Computed values

ωB97M-V/SMD//B3LYP-D4 gives the aqueous oxidation of the Si-H bond of SiH3-H by H2O2 with HF (3 further explicit waters, etchant at 1 mol/L, its parts already together, one-step oxidation) (remark: this method missed its lab check) a G(reactant complex) − G(separated reactants) at 25 °C of 24.7 kJ mol⁻¹, a transition-state free energy at 25 °C referenced to infinitely separated reactants (Si–O and H–O bonds formed, Si–H and O–O bonds broken, 4 H transferred) of 139.8 kJ mol⁻¹ and a relative Gibbs energy of the post-reaction complex (25 °C, separated reactants as zero) of -402.7 kJ mol⁻¹. DLPNO-CCSD(T)/CBS//B3LYP-D4 plus ωB97M-V/SMD solvation gives the aqueous cleavage of the Si-Ge bond of SiH2(OH)-GeH3 (a cluster model of SiGe) by acid hydrolysis with H3O⁺ (3 further explicit waters, etchant at 1 mol/L, direct path with no adduct) (remark: this method missed its lab check; probably too high, as the hydronium must stay beside the bond) a G(reactant complex) − G(separated reactants) at 25 °C of 31.9 kJ mol⁻¹, a ΔG(separated reactants → TS1) at 25 °C for Si–Ge cleavage with Si–O formation and H transfer of 140.4 kJ mol⁻¹, a G(intermediate) − G(separated reactants) at 25 °C (bond broken, new group on the center) of 122.8 kJ mol⁻¹ and a relative Gibbs energy of the post-reaction complex (25 °C, separated reactants as zero) of -43.7 kJ mol⁻¹. ωB97M-V/SMD//B3LYP-D4 predicts that Ge–Si bond oxidation by aqueous H2O2/NH3 in the GeH2(OH)-SiH3 cluster model of SiGe (stepwise oxidation mechanism, with 3 additional explicit waters, etchant as a preformed complex at 1 M) (remark: this method missed its lab check) has a G(reactant complex) − G(separated reactants) at 25 °C of 23.1 kJ mol⁻¹, an activation free energy from the separated reactants to the first transition state (Si–O bond formation) at 25 °C of 53.2 kJ mol⁻¹, a Gibbs energy of the uncleaved intermediate referenced to infinitely separated reactants at 25 °C of 42.4 kJ mol⁻¹, a Gibbs energy of the second transition state relative to the separated reactants (Ge-O forms, Ge-Si breaks, O-O breaks and 2 H transfers, 25 °C) of 70.2 kJ/mol and a relative Gibbs energy of the post-reaction complex (25 °C, separated reactants as zero) of -421.8 kJ mol⁻¹. ωB97M-V/C-PCM//B3LYP-D4 predicts that the aqueous cleavage of the Si-O bond of Si(OH)2-O in the ring Si(OH)2O(SiH2O) (a cluster model of strained SiO2) by F⁻ with NH4⁺ (3 extra explicit H2O, [preassociated etchant] = 1 M, associative mechanism) (remark: this method missed its lab check) has a G(reactant complex) − G(separated reactants) at 25 °C of 5.1 kJ mol⁻¹, an activation free energy from the separated reactants to the first transition state (Si–F bond formation) at 25 °C of 19.1 kJ mol⁻¹, a Gibbs free energy of the intermediate (adduct) relative to the separated reactants at 25 °C of -37.9 kJ mol⁻¹, a relative free energy of TS2 at 25 °C (Si-O cleavage, separated reactants taken as zero) of -32.8 kJ mol⁻¹ and a relative Gibbs energy of the post-reaction complex (25 °C, separated reactants as zero) of -82.8 kJ mol⁻¹. ωB97M-V/C-PCM//B3LYP-D4 gives the Ge-Ge bond scission of the Ge model cluster GeH(GeH3)2-GeH3 by HF in the presence of H3O⁺ in water (dissociative (D) path, 3 added explicit waters, 1 M preassembled etchant) (remark: this method missed its lab check; a structure keeps a stray imaginary mode) a G(reactant complex) − G(separated reactants) at 25 °C of 54.0 kJ mol⁻¹. ωB97M-V/SMD//B3LYP-D4 gives Si-O scission by OH⁻(aq) in Si(CH2CH2CF3)(CH3)2-OSiH3 (silylated oxide/low-k cluster model) (with 3 extra explicit water molecules and 1 M etchant, via an associative route) (remark: this method missed its lab check) a G(reactant complex) − G(separated reactants) at 25 °C of 32.3 kJ mol⁻¹, an activation free energy from the separated reactants to the first transition state (Si–O bond formation) at 25 °C of 69.7 kJ mol⁻¹, a Gibbs free energy of the intermediate (adduct) relative to the separated reactants at 25 °C of 61.7 kJ mol⁻¹, a relative free energy of TS2 at 25 °C (Si-O cleavage, separated reactants taken as zero) of 65.5 kJ mol⁻¹ and a relative Gibbs energy of the post-reaction complex (25 °C, separated reactants as zero) of 3.2 kJ mol⁻¹. ωB97M-V/C-PCM//B3LYP-D4 predicts that Ge-H bond cleavage in Ge(GeH3)(SiH3)2-H (a cluster model of SiGe) by F⁻ in aqueous solution (reactants plus 3 explicit H2O, etchant conc. 1 M, direct non-adduct route) (remark: this method missed its lab check) has a G(reactant complex) − G(separated reactants) at 25 °C of 47.6 kJ mol⁻¹, a ΔG‡ vs. separated reactants (Ge–F formation, Ge–H cleavage, H transfer, 25 °C) of 195.4 kJ mol⁻¹ and a relative Gibbs energy of the post-reaction complex (25 °C, separated reactants as zero) of 54.9 kJ mol⁻¹. DLPNO-CCSD(T)/CBS//B3LYP-D4 plus ωB97M-V/SMD solvation gives Ga–As bond cleavage in Ga(OH)2(H2O)-AsH2 (a cluster model of GaAs) by HF in aqueous solution (1 M etchant, no further explicit water, pathway beginning with the metal binding the incoming group) (remark: this method missed its lab check; includes the metal's uptake of water; the metal may hold too few waters) a G(reactant complex) − G(separated reactants) at 25 °C of 0.6 kJ mol⁻¹, a ΔG(separated reactants → TS1) at 25 °C for Ga–O cleavage with Ga–F formation and H transfer of 36.1 kJ mol⁻¹, a relative Gibbs energy of intermediate 1 (bond intact, new group other than H2O on the metal center, 25 °C, separated reactants = 0) of -30.3 kJ mol⁻¹, a Gibbs free energy change from the isolated reactants to the second transition state (involving 2 H transfers) at 25 °C of 64.5 kJ mol⁻¹, a Gibbs free energy change at 25 °C from the separated reactants to the second intermediate, with the bond intact and a new non-water ligand on the metal center of -5.0 kJ mol⁻¹ and a relative Gibbs energy of the post-reaction complex (25 °C, separated reactants as zero) of -13.2 kJ mol⁻¹. ωB97M-V/C-PCM//B3LYP-D4 gives the aqueous cleavage of the Si-O bond of SiF3-OGe(OH)3 (a cluster model of SiGe's oxide) by water (helped by H3PO4) (3 further explicit waters, etchant at 1 mol/L, associative path) (remark: this method missed its lab check) a G(reactant complex) − G(separated reactants) at 25 °C of 20.3 kJ mol⁻¹. ωB97M-V/C-PCM//B3LYP-D4 predicts that the aqueous cleavage of the Ti-O bond of Ti(OH)3-OTi(OH)3 (a cluster model of TiO2) by HF2⁻ (no further explicit waters, etchant at 1 mol/L, a path on which the metal first binds the new group) (remark: this method missed its lab check; includes the metal's uptake of water; the metal may hold too few waters; with so few waters the separated reactants lie too high, so the etchant seems too reactive; forms with a further bridge, which can be much lower, were left out) has a G(reactant complex) − G(separated reactants) at 25 °C of -7.8 kJ mol⁻¹, a relative Gibbs energy of TS1 (Ti-F bond forming and H transfer, 25 °C, separated reactants taken as zero) of -5.9 kJ mol⁻¹, a relative Gibbs energy of intermediate 1 (bond intact, new group other than H2O on the metal center, 25 °C, separated reactants = 0) of -41.9 kJ mol⁻¹, a Gibbs energy of the Ti–F bond-forming transition state (TS2) at 25 °C measured from the reactants at infinite separation of -21.6 kJ mol⁻¹, a Gibbs free energy change at 25 °C from the separated reactants to the second intermediate, with the bond intact and a new non-water ligand on the metal center of -70.4 kJ mol⁻¹ and a ΔG(separated reactants → Ti-O cleavage TS3) at 25 °C of -18.6 kJ mol⁻¹. PBE0-D3(BJ)/SMD//B3LYP-D4 predicts that aq. H2O2 oxidation of In(OH)2(H2O)-AsH2 (In-As bond, InAs cluster model) (1 M etchant solution, multistep oxidation mechanism, no additional H₂O modeled explicitly) (remark: this method missed its lab check; includes the metal's uptake of water; the metal may hold too few waters) has a G(reactant complex) − G(separated reactants) at 25 °C of -1.8 kJ mol⁻¹, a Gibbs energy of the first transition state relative to the separated reactants (As-O forms, O-O breaks and H transfer, 25 °C) of 98.7 kJ/mol, a ΔG(INT1) relative to the separated reactants, bond intact and no new ligand but water on the metal after oxidant cleavage, 25 °C of -235.5 kJ mol⁻¹, a Gibbs energy of the second intermediate relative to the separated reactants, with the bond intact and no new group other than water on the metal after the oxidant has split, 25 °C of -253.0 kJ mol⁻¹, a G(TS3, In-O forming) − G(separated reactants) at 25 °C of -232.7 kJ mol⁻¹ and a Gibbs energy of the third intermediate relative to the separated reactants (with the bond whole and a new group other than water on the metal after the oxidant has split, 25 °C) of -242.2 kJ/mol. PBE0-D3(BJ)/SMD//B3LYP-D4 predicts that Si-H scission in the SiGe cluster model Si(GeH3)3-H by H2O, assisted by NH3, in water (with 3 extra explicit water molecules and 1 M etchant, via an associative route) (remark: this method missed its lab check) has a G(reactant complex) − G(separated reactants) at 25 °C of 27.0 kJ mol⁻¹, a relative Gibbs energy of TS1 (Si-O bond forming and H transfer, 25 °C, separated reactants taken as zero) of 81.2 kJ mol⁻¹, a Gibbs free energy of the intermediate (adduct) relative to the separated reactants at 25 °C of 64.0 kJ mol⁻¹, a G_rel of the second TS (Si–H bond rupture with H transfer, 25 °C, zero at the isolated reactants) of 98.5 kJ mol⁻¹ and a relative Gibbs energy of the post-reaction complex (25 °C, separated reactants as zero) of -24.5 kJ mol⁻¹. ωB97M-V/C-PCM//B3LYP-D4 predicts that the aqueous oxidation of the Si-Sb bond of SiH2(OH)-SbH2 (a cluster model of antimony-doped silicon) by peracetic acid with HF (3 extra explicit H2O, preassociated etchant at 1 mol/L, concerted oxidation) (remark: this method missed its lab check) has a G(reactant complex) − G(separated reactants) at 25 °C of 25.6 kJ mol⁻¹, a Gibbs energy of the transition state relative to the separated reactants (Si-O forms, Sb-O forms, Si-Sb breaks, O-O breaks and 5 H transfers, 25 °C) of 81.6 kJ mol⁻¹ and a relative Gibbs energy of the post-reaction complex (25 °C, separated reactants as zero) of -433.6 kJ mol⁻¹. DLPNO-CCSD(T)/CBS//B3LYP-D4 plus ωB97M-V/SMD solvation gives Si-Si scission of Si(OH)3-SiH2PH2 by HF2⁻, aqueous phase, P:Si cluster model (with 3 extra explicit water molecules and 1 M etchant, via an associative route) (remark: this method missed its lab check) a G(reactant complex) − G(separated reactants) at 25 °C of 11.0 kJ mol⁻¹, a relative Gibbs energy of TS1 (Si-F bond forming and H transfer, 25 °C, separated reactants taken as zero) of 56.7 kJ mol⁻¹, a Gibbs free energy at 25 °C of adduct intermediate Int1 referenced to the infinitely separated reactants of 38.7 kJ mol⁻¹, a Gibbs free energy of TS2 (Si–Si bond cleavage) relative to the separated reactants at 25 °C of 59.9 kJ mol⁻¹, a G_rel of intermediate 2 after bond scission and attachment of a new group to the center (25 °C, reference: separated reactants) of 37.3 kJ mol⁻¹ and a relative Gibbs energy of the post-reaction complex (25 °C, separated reactants as zero) of -107.0 kJ mol⁻¹. ωB97M-V/C-PCM//B3LYP-D4 predicts that the aqueous cleavage of the Si-O bond of Si(CH2Cl)(CH3)2-OSiH3 (a cluster model of a silylated oxide or low-k film) by HF (3 further explicit waters, etchant at 1 mol/L, associative path) (remark: this method missed its lab check) has a G(reactant complex) − G(separated reactants) at 25 °C of 35.5 kJ mol⁻¹, a Gibbs free energy of the intermediate (adduct) relative to the separated reactants at 25 °C of 116.7 kJ mol⁻¹ and a relative Gibbs energy of the post-reaction complex (25 °C, separated reactants as zero) of 26.6 kJ mol⁻¹. r²SCAN-D4/SMD//B3LYP-D4 gives water-induced Ge–O bond scission in aqueous GeH(SiH3)2-OH (a molecular model of SiGe) (associative mechanism, in pure water, 3 extra water molecules treated explicitly) (remark: this method missed its lab check) a G(reactant complex) − G(separated reactants) at 25 °C of 11.5 kJ mol⁻¹, a Gibbs free energy of the intermediate (adduct) relative to the separated reactants at 25 °C of 93.3 kJ mol⁻¹ and a relative Gibbs energy of the post-reaction complex (25 °C, separated reactants as zero) of 13.9 kJ mol⁻¹.